crystal, symmetry, system, method, remark, result
MgGaAlO4, C2/m, "Ge incorporated on the Ga sublattice (Ge(Ga)), substitution level 1/6", DFT (PBEsol), doubtful: the cell isn't fully relaxed, total magnetic moment per cell 0.778 Bohr magnetons; largest local spin magnetic moment μ_spin 0.187 Bohr magnetons
Cs2MgFeC6N6, Fm-3m, "B incorporated on the C sublattice (B(C)), substitution level 1/12", r2SCAN+rVV10, -, total magnetic moment per cell 1 Bohr magnetons; largest local spin magnetic moment μ_spin 0.839 Bohr magnetons
BaZrO3, I4/mcm, "Ta incorporated on the Zr sublattice (Ta(Zr)), substitution level 1/8", MS-PBEl, doubtful, total magnetic moment per cell 0.257 Bohr magnetons; largest local spin magnetic moment μ_spin 0.062 Bohr magnetons
SrWO4, C2/c, "Si incorporated on the W sublattice (Si(W)), substitution level 1/4", DFT (PBEsol), doubtful: it relaxed to a cell whose proportions differ from the given one's by over 8%, total magnetic moment per cell 2 Bohr magnetons; largest local spin magnetic moment μ_spin 0.401 Bohr magnetons
Sr2Sb, I4/mmm, "Pb incorporated on the Sb sublattice (Pb(Sb)), substitution level 1/10", N12, doubtful, total magnetic moment per cell 0.006 Bohr magnetons; largest local spin magnetic moment μ_spin 0.000 Bohr magnetons
ordered Sr0.8Ca0.2S, I4/mmm, "neutral H interstitial defect (H(i)), 30 atoms per supercell", DFT-LDA, -, total magnetic moment per cell 1 Bohr magnetons; largest local spin magnetic moment μ_spin 0.415 Bohr magnetons
MnZnF4, Pnc2, "neutral Mn self-interstitial (Mn(i)), 24 atoms per supercell", LDA+U, not the ground state, total magnetic moment per cell 25 Bohr magnetons; largest local spin magnetic moment μ_spin 4.685 Bohr magnetons
YSc6InN8, R3m, "neutral vacancy on the Sc sublattice (V(Sc)) (site 5 of 6), 48 atoms per supercell", DFT (PBEsol), "doubtful: the moment doesn't fit the electron count, so bands are partly filled on this k-mesh", total magnetic moment per cell 1.435 Bohr magnetons; largest local spin magnetic moment μ_spin 0.266 Bohr magnetons
Pb3Zr2TiO9, P3m1, "neutral vacancy on the Zr sublattice (V(Zr)) (site 2 of 2), 30 atoms per supercell", DFT-LDA, "doubtful: the moment doesn't fit the electron count, so bands are partly filled on this k-mesh", total magnetic moment per cell 3.437 Bohr magnetons; largest local spin magnetic moment μ_spin 1.019 Bohr magnetons
LiFeC2O6, R-3, "S incorporated on the O sublattice (S(O)), substitution level 1/24", SOGGA, not the ground state, total magnetic moment per cell 20 Bohr magnetons; largest local spin magnetic moment μ_spin 4.025 Bohr magnetons
wurtzite InAs, P63mc, "Nb substituting for In, 1 in 18", DFT (PBEsol), "doubtful: the moment doesn't fit the electron count, so bands are partly filled on this k-mesh", total magnetic moment per cell 1.75 Bohr magnetons; largest local spin magnetic moment μ_spin 0.981 Bohr magnetons
RbK2I3, P-3m1, "neutral vacancy on the I sublattice (V(I)) (next to 3 K and 3 Rb), 24 atoms per supercell", r2SCAN+D3(BJ)-ATM, -, total magnetic moment per cell 1 Bohr magnetons; largest local spin magnetic moment μ_spin 0.028 Bohr magnetons
Ga6P3AsSb2, P3m1, "Ge incorporated on the Sb sublattice (Ge(Sb)) (site 2 of 2), substitution level 1/6", DFT (PBEsol), doubtful, total magnetic moment per cell 0.241 Bohr magnetons; largest local spin magnetic moment μ_spin 0.032 Bohr magnetons
BaV2P4O14, P-1, "Cl substituting for O (site 5 of 7), 1 in 28", DFT (PBEsol), -, total magnetic moment per cell 9 Bohr magnetons; largest local spin magnetic moment μ_spin 1.799 Bohr magnetons
Rb2AuCl, R-3m, "S substituting for Cl, 1 in 7", DFT-LDA, -, total magnetic moment per cell 1 Bohr magnetons; largest local spin magnetic moment μ_spin 0.692 Bohr magnetons
Ba3Au2Zn2As4, P-3m1, "Co incorporated on the Au sublattice (Co(Au)), substitution level 1/6", DFT (r2SCAN), -, total magnetic moment per cell 2 Bohr magnetons; largest local spin magnetic moment μ_spin 1.811 Bohr magnetons
SiCl2, Pnma, "P incorporated on the Si sublattice (P(Si)), substitution level 1/8", rVV10, doubtful, total magnetic moment per cell 0.238 Bohr magnetons; largest local spin magnetic moment μ_spin 0.021 Bohr magnetons
wolframite InNbO4, -, "Cu incorporated on the In sublattice (Cu(In)), 25% Cu-doped", LDA+U, -, total magnetic moment per cell 1.999 Bohr magnetons; largest local spin magnetic moment μ_spin 0.880 Bohr magnetons
Hf2TiV2Se10, P-3m1, "neutral vanadium-on-Hf antisite, 45 atoms per supercell", HISS, -, total magnetic moment per cell 10.03 Bohr magnetons; largest local spin magnetic moment μ_spin 1.929 Bohr magnetons
FeGa3, P42/mnm, "Pt incorporated on the Fe sublattice (Pt(Fe)), substitution level 1/8", DFT (PBEsol), "doubtful: the moment doesn't fit the electron count, so bands are partly filled on this k-mesh", total magnetic moment per cell 1.852 Bohr magnetons; largest local spin magnetic moment μ_spin 0.589 Bohr magnetons
β-HfMo2O8, C2/c, "vanadium incorporated on the Mo sublattice, substitution level 1/8", HLE16, -, total magnetic moment per cell 0.999 Bohr magnetons; largest local spin magnetic moment μ_spin 0.832 Bohr magnetons
In7P2Sb5, Cm, "neutral In-on-Sb antisite (In(Sb)) (site 4 of 5), 42 atoms per supercell", r2SCAN+D3(BJ), "doubtful: the moment doesn't fit the electron count, so bands are partly filled on this k-mesh", total magnetic moment per cell 0.882 Bohr magnetons; largest local spin magnetic moment μ_spin 0.084 Bohr magnetons
BaIn2O4, Fd-3m, "neutral vacancy on the Ba sublattice (V(Ba)), 28 atoms per supercell", PBEsol+SOC, -, total magnetic moment per cell 1.996 Bohr magnetons; largest local spin magnetic moment μ_spin 0.392 Bohr magnetons; highest atom-resolved orbital moment mL in absolute value 0.003 Bohr magnetons
ordered Hf0.5Zr0.5O2, I41md, "neutral vacancy on the Hf sublattice (V(Hf)), 24 atoms per supercell", DFT (PBEsol), -, total magnetic moment per cell 4 Bohr magnetons; largest local spin magnetic moment μ_spin 0.660 Bohr magnetons